DFT results

r²SCAN+rVV10 gives a fully strained (unrelaxed in-plane) epitaxial W layer on Mo(100) (3 ML coverage) (remark: the slab's magnetism may be an artefact) a work function, φ of 4.21 eV, a min. distance, first deposited layer to substrate molybdenum atoms of 2.71 Å, a QTAIM (Bader) charge per atom of the first layer of 0.00 e, a magnitude of the Hirshfeld spin moment per top-layer atom of 0.02 μ_B and a first moment of the top layer's d-projected DOS relative to EF of 0.21 eV.
r²SCAN on r²SCAN+rVV10 geometries gives a C atom (bonded to 3 H and C; one of 3 alike) of intact adsorbed NEt3 on clean Mo(110) (coverage 0.89 × 10¹⁴ cm⁻²) a ground-state q_Bader(C) of -0.01 e and an initial-state ΔBE(C 1s) range across like atoms (max − min) of 0.16 eV.
vdW-DF2 gives Ti(OMe)4 adsorbed on bare CoSi2(111), ending in a Si-Co-Si trilayer (associative (non-dissociative) adsorption at 0.91 nm⁻²) (remark: not checked against measurements; counts from the monomer, though the vapour can be largely dimers) an energy of adsorption, negative when adsorption is favorable of -1.13 eV.
ωB97M-V/SMD//B3LYP-D4 with 12 explicit outer waters predicts that aqueous [Ni(C2H2O2S)(H2O)4] (octahedral, triplet, ligand bound by 1 carboxyl O and 1 thiol S; ligand, in any protonation state: thioglycolate) has a net IAO charge on the outer-sphere waters of -0.06 e.
RPBE on rescaled PBEsol geometries gives the step along [001] on the (110) surface of RuAl intermetallic (No. 221) (stepped (430) surface, terraces 14.7 Å across, non-reconstructed one-layer step, edge termination of second-lowest PBEsol formation energy with chemical potentials halfway between their limits, most undercoordinated atom Ru (8 neighbors), depleted in Al by 0.5 atoms per repeat length relative to bulk and terraces) (remark: the same calculation in r2SCAN+rVV10 missed its lab check; the unreconstructed terrace may be unstable against steps) a step energy per repeat unit at the midpoint of the pure-element chemical potential limits of 1142 meV, a ledge energy per unit length at the centre of the chemical potential window set by the pure elements of 378.2 meV/Å, a formation energy per step period at the chemical potential of elemental ruthenium of 828 meV and a formation energy per step period at the chemical potential of elemental aluminum of 1457 meV.
r²SCAN+rVV10 on rev-vdW-DF2 geometries predicts that an ordered monolayer of the amine C8H19N (R-NH2 → RNH2*, R = octyl) on bare (0001) surface of α-Al2O3 (5.11 molecules per square nanometre, with 1 in the computational cell) (remark: this kind of calculation missed its lab check; such changes were mostly too negative) has a change in work function after coating, taken as the vacuum-level step with band bending neglected of -3.77 eV.
rev-vdW-DF2//r²SCAN+rVV10 predicts that the reaction OH(surface) + HF(g) → F(surface) + H2O(g) on AlN(10-10), with one OH on each top Al and one H on each top N, after replacing 1.1 OH per nm² by F (0.93 nm² surface cell) (remark: not checked against measurements; the starting surface has a lower form) has a coverage-averaged reaction energy, 0 → this coverage of -0.41 eV.
DFT (r2SCAN) gives an O atom (bonded to 3 In and 1 Zn; 2.91 Å from the defect) at interstitial H (charge +1; as a hydroxyl; nearest metals Zn at 2.3 Å, Zn at 2.4 Å, In at 2.6 Å, Zn at 2.7 Å and Ga at 2.9 Å) in low-density amorphous InGaZnO4 (4.75 g/cm³) (remark: not checked against measurements; a learned potential made the glass; without the cell's charged background, about 0.2 eV higher per unit of positive charge; with the core hole its sign may differ) an O 1s XPS binding energy shift (initial-state approximation) referenced to the mean of all O sites in the defect-free film of 0.25 eV and an initial-state O 1s core-level binding energy shift relative to the same atom in the defect-free structure of 0.25 eV.
PBE0-D3(BJ)//ωB97X-D3(BJ) predicts that the gas-phase dissociative ionization e⁻ + tBuNHNH2 → (CH3)2CNHNH2 + CH3⁺ + 2 e⁻ (parent molecule: tert-butylhydrazine) has a 0 K thermochemical threshold energy of 13.23 eV.
ωB97M-V/SMD//B3LYP-D4 predicts that the intermediate in the aqueous cleavage of the Si-C bond of Si(OH)2F-CH2SiH3 (a cluster model of SiC or SiCO) by OH⁻ (3 further explicit waters, etchant at 1 mol/L, associative path; at this point: adduct) has a WBI(Si–C_leaving) of 0.72, an IAO charge on the central Si atom of 1.82 e and a net atomic charge of the leaving C from IAO population analysis of -1.12 e.
r²SCAN-D4//ωB97X-D3(BJ) gives the gas-phase ion-pair formation e⁻ + InH3(SMe2) → InH2(SMe2)⁺ + H⁻ + e⁻ (remark: not checked against measurements) a 0 K thermochemical threshold energy of 7.98 eV.
PBE0-D3(BJ)/SMD//B3LYP-D4 predicts that the aqueous reaction H2O + Si(OH)2(NHSiH3)(OP(O)(OH)2) → SiH3(NH2) + Si(OH)3(OP(O)(OH)2) (un-ionized molecules at 1 M in pure water, without explicit solvation) (remark: checked against only a few measurements) has a ΔG at 25 °C of -31.5 kJ mol⁻¹.
B2GP-PLYP-D3(BJ)//ωB97X-D3(BJ) gives the gas-phase dissociative electron attachment e⁻ + AlF3(PMe3) → AlF2(PMe3)⁻ (as loosely held pieces) + F (remark: not checked against measurements) a 0 K thermochemical threshold energy of 6.00 eV.
LAK + Boltzmann transport with a constant relaxation time predicts that the rhodium phosphide Rh3P2 (No. 115) (cell and coordinates from the r²SCAN meta-GGA) (remark: the same calculation in r2SCAN missed its lab check on Hall coefficients for a constant mean free path; the lattice has imaginary phonons at 295 K in one or more functionals) has an ordinary RH at 295 K (H ∥ a, low-field limit, negative if electron-like) of 1.02 ×10⁻¹⁰ m³/C, a RH (ordinary, B → 0, B ∥ c, T = 295 K, negative if electron-like) of -1.15 ×10⁻¹⁰ m³/C and a direction-averaged initial slope dρ_H/dB of the ordinary Hall resistivity at 295 K (negative if electron-like) of 0.296 ×10⁻¹⁰ m³/C.
DFT (PBEsol) predicts that w-Ga0.75Sc0.25N:In with In at 8.33% of cation sites (cell and ions relaxed to zero stress, single Ga32Sc12In4N48 SQS cell) (remark: not checked against measurements) has a lattice constant a of 3.296 Å and a c-axis length of 5.243 Å.
DFT (r2SCAN) predicts that a defect pair of B replacing Si and a Cu interstitial (B_{Si}–Cu_{i}) in α-quartz SiO2 (charge 0, C1 symmetry, local vibrational mode: the 4th highest of 4, in a phonon gap) (remark: its lab check passed, but had no case like this; may lie within the host's longitudinal optical band) has a harmonic frequency of 895 cm⁻¹ and a harmonic vibrational frequency with the defect's ¹¹B replaced by ¹⁰B of 921 cm⁻¹.
DFT (r2SCAN) gives a C vacancy in a stack of amorphous HfO2 between Ti3AlC(001) electrodes (6-fold Ti-coordinated site in the electrode, 2.0 Å from interface 1, 7.2×10¹³ cm⁻²) (remark: one site in one model; the oxide holds a little charge at the Fermi level; only its sign was checked against measurements) a ΔΦe, positive for increasing effective work function of 0.01 eV.
scalar-relativistic LDA predicts that an isolated neutral Be–Tl atom pair (lowest state found, referenced to the free atoms) (remark: not checked against measurements; lacks spin-orbit coupling, which matters here) has a pair potential V(r) at r = 1.3 Å of 13.90 eV, a pair potential V(r) at r = 1.4 Å of 9.166 eV, a pair potential V(r) at r = 1.5 Å of 5.953 eV, a pair potential V(r) at r = 1.6 Å of 3.775 eV, a pair potential V(r) at r = 1.8 Å of 1.145 eV and a pair potential V(r) at r = 2 Å of -0.233 eV.
r²SCAN+rVV10 predicts that Gd,F-codoped monoclinic Hf0.5Zr0.5O2 (P21/c) with Gd on 6.25% of cation sites and F on 3.12% of anion sites (cell and ions relaxed to zero stress, single Hf15Zr15Gd2O62F2 SQS cell) has a lattice parameter β of the monoclinic cell of 99.1 deg and a V per cation of 35.17 Å^3.
r²SCAN+rVV10 gives the reaction Ru(EtCp)2 → C14H17Ru* + H* (by C-H scission, and then H2O leaves to the gas, taking the surface's OH with it; Ru(EtCp)2 = bis(ethylcyclopentadienyl)ruthenium) on wurtzite CoO(0001) with 5.7 bridging OH per nm² (a model of cobalt's native oxide) (1.40 nm² cell) (remark: not checked against measurements; other bonds change too) a reaction energy from the separated reactants to the adsorbed products of -0.74 eV, a reaction energy to the fully separated products, referenced to the separated reactants of 0.65 eV and an energy required to desorb the gaseous product of 1.40 eV.
PBEsol on r²SCAN geometries predicts that an excess Na atom in non-crystalline TiN (largest interstitial voids as initial sites, relaxed, arithmetic mean over sites) (remark: the same calculation in r2SCAN missed its lab check; a learned potential made the glass; the glass settled further at some sites; single hops understate the barrier to diffusion) has a lowest barrier for a single hop of 2.03 eV and an E_sol at the TS of the minimum-barrier hop (vs. bulk Na) of 2.92 eV.
r²SCAN+rVV10//rev-vdW-DF2 predicts that the reaction MoO2Cl2* + H* → MoO2Cl* + HCl* on Si-terminated tetragonal MoSi2(112) (remark: this method puts whole depositions too far uphill; the surface itself rearranges) has a reaction energy at infinite separation of the adsorbed species of 0.66 eV.
HSE06-D3//r²SCAN+rVV10 gives SiH3(NMe2) adsorbed on bare monoclinic HfO2(-111) (associative (non-dissociative) adsorption at 0.76 nm⁻²) (remark: not checked against measurements) an energy of adsorption, negative when adsorption is favorable of -2.05 eV.
hybrid DFT (HSE06) predicts that a defect pair of Li replacing Zn and a Zn vacancy defect (Li_{Zn}–Vac_{Zn}) in wurtzite ZnO (lowest-energy structure taken separately for each charge) (remark: not checked against measurements) has a lowest principal elastic dipole moment at charge -2 and EF = Ev (positive sign: defect expands the lattice) of -0.3 eV, a median eigenvalue of Pij for q = -2 and EF = Ev (positive = lattice expansion) of 0.3 eV and a largest principal elastic dipole component, q = -2, Fermi level referenced to and set at the VBM (positive sign for lattice dilation) of 0.6 eV.
PBE0-D3(BJ)//ωB97X-D3(BJ) gives the gas-phase dissociative ionization e⁻ + Ge(SiMe3)Cl3 → Ge(SiMe3)Cl2⁺ + Cl + 2 e⁻ (remark: not checked against measurements) a 0 K thermochemical threshold energy of 10.81 eV.
optB88-vdW//rev-vdW-DF2 gives the reaction of surface-bound H2O with one bromine adatom that leaves HBr and OH adsorbed on the Mo/N-terminated (001) face of beta-phase Mo2N (remark: the same calculation in rev-vdW-DF2 missed its lab check; only an estimate, as no saddle converged; the top lies below the separated reactants or products) a ΔE‡ from the separately adsorbed reactants of 1.36 eV.
ωB97M-V//ωB97X-D3(BJ) predicts that gaseous AlH2(OiPr) (name: dihydrido(isopropoxo)aluminium) has a proportion of O 2p character in the vertically ionised molecular orbital of 57 %, a proportion of C 2p character in the vertically ionised molecular orbital of 22 %, a proportion of H 1s character in the vertically ionised molecular orbital of 12 %, a proportion of Al 3p character in the vertically ionised molecular orbital of 4 % and a r_rms (ionized orbital, vertical ionization) of 1.6 Å.
r²SCAN+rVV10 predicts that atomic F adsorbed on chlorinated rutile TiO2(110), with 2.6 terminal Cl and 2.6 bridging Cl per nm² (coverage of 0.87 × 10¹⁴ cm⁻²) (remark: a bond of the surface opens) has a sum of the net atomic Bader charges over the adsorbate of -0.71 e, a vacuum-level change caused by the adsorbate of 0.00 eV and an absolute Hirshfeld spin moment of the adsorbate of 0.00 μ_B.
PBE0-D3(BJ)//ωB97X-D3(BJ) gives gaseous RhMeF⁺ (triplet, cation of: fluoro(methyl)rhodium) (remark: the singlet is spin-contaminated, so the true gap may differ much) a singlet energy relative to the triplet (without ZPE) of 0.20 eV.
HSE06 ΔSCF on r²SCAN geometries predicts that an In atom (neighbours O at 2.06, 2.08, 2.18 and 2.36 Å; H at 1.73 Å; nearest metal Zn at 2.93 Å; 1.73 Å from the defect) at an O vacancy holding two H (charge 0; as two H on metals; the missing O was bonded to 2 In and 1 Zn; nearest metals In at 2.0 Å, Zn at 2.3 Å, In at 2.4 Å, Ga at 2.8 Å and Ga at 3.4 Å) in amorphous In-Ga-Zn oxide (In:Ga:Zn = 3:2:1) (remark: not checked against measurements; a learned potential made the glass) has an In 3d binding energy relative to the average for indium in the defect-free film of -0.14 eV.
DD-RSH-CAM predicts that an Al interstitial (Al_{i}) in rhombohedral MoS2 (remark: a charge may not be stable; a lower state may be missing; this method missed its lab check) has a highest thermodynamically stable charge state of 3 e.
DFT (PBEsol) gives Al substituting for Cu at the coincidence interface of Al-terminated θ-CuAl2(001) with O-terminated α-quartz SiO2(0001) (one antisite atom per 1.08 nm², matched at 3:5 surface cells, rotated by 15°, SiO2 strained by 3.5% and -0.4%) (remark: not checked against measurements; an idealized interface, with no sites tried inside the SiO2; the partner has distorted) a ΔE_seg for the lowest-energy segregation site, bulk CuAl2 substitutional reference (negative = attractive) of -0.24 eV.